| Crystal | Symmetry | Case | Functional | Result |
|---|---|---|---|---|
| Mg2AgGaS4 | I-42m, No. 121 | - | r2SCAN+rVV10 | formation energy per atom -1.18 eV per atom |
| Ag6Ni2RhAu3 | Cmmm, No. 65 | - | MVS | electronic density of states near the Fermi level (within about 0.4 eV) 0.887 states/eV per atom |
| WC-type ruthenium monoboride | - | - | r²SCAN | electronic density of states near the Fermi level (within about 0.4 eV) 0.282 states/eV per atom |
| La3SO3 | R-3 | - | HSE | calculated largest energy gap near the Fermi level 3.073 eV; calculated electronic gap between occupied and empty levels 0.883 eV |
| Sc5P4O | I4, No. 79 | - | PBEsol+SOC | electronic density of states near the Fermi level (within about 0.4 eV) 0.224 states/eV per atom |
| Al5BN3As3 | P3m1, No. 156 | Se on the As site (site 3 of 3), 1 out of 12 | r²SCAN | lattice parameter along the a axis 3.429 Å; c-axis lattice parameter 17.34 Å; mean dopant–neighbour distance over the 4 closest atoms 2.412 Å; change in average atomic volume 0.497 % |
| B3 lithium chloride | - | Zn on the Li site, 1 out of 27 | r²SCAN | cell spin magnetic moment 1 μ_B; maximum local spin moment 0.409 μ_B |
| LaScTiIr2(1 0 0) surface | I-4m2, No. 119 | film thickness 4.3 Å | GGA-PBEsol | work function 3.14 eV |
| ZrMo2ReS8 | Pmm2, No. 25 | In on the Mo site (site 2 of 2), 1 out of 4 | r2SCAN+D3(BJ) | substitutional energy 3.02 eV |
| D019 WCo3 | - | Na on the W site, 1 out of 6 | GGA-PBEsol | electronic density of states near the Fermi level (within about 0.4 eV) 1.117 states/eV per atom; cell spin magnetic moment 0.000 μ_B; maximum local spin moment 0.000 μ_B |
| Ti6CuAl2 | P-62m | - | GGA-PBEsol | incompressibility 127 GPa |
| SrCaSi | F-43m, No. 216 | - | GGA-PBEsol | formation energy per atom -0.40 eV per atom |